First-principles data

Task: estimate the DD-RSH-CAM result for Pb on Dy's site in Dy2O3 (Ia-3) (on the 8a site with 6 O neighbours at a mean 2.28 Å).
Answer: nearest-neighbour distance dNN of Pb (neighbour: O), charge -3 2.44 Å and displacement of Pb from the lattice site in charge state -3 0.60 Å